{"formula": "rhombohedral TmSc(BO3)2", "sg": "R-3, rhombohedral", "case": "(10-14) slab", "xc": "DFT-r2SCAN", "remark": "4f levels left out", "ionization potential [eV]": 6.8}
{"formula": "orthorhombic SrCaMgP2", "sg": "Cmc2_1, orthorhombic", "case": "(130) slab", "xc": "r2SCAN+rVV10", "ionization potential [eV]": 3.3}
{"formula": "tetragonal Bi2OSe2", "sg": "P4/nmm, tetragonal", "case": "(001) slab", "xc": "r2SCAN+rVV10", "ionization potential [eV]": 5.4}
{"formula": "CaGa2S4", "sg": "P21/c", "case": "(120) surface", "xc": "DFT-r2SCAN", "ionization potential [eV]": 5.8}